Calculated properties

## Nb substituting for Al at the Σ3 (111)[1$\bar{1}$0] symmetric tilt grain boundary in RhAl with the CsCl structure, one solute per 0.61 nm² of boundary area
DFT-r2SCAN results
remark: not checked against measurements
segregation energy from a substitutional site in bulk RhAl (negative if bound) (most stable site): -0.42 eV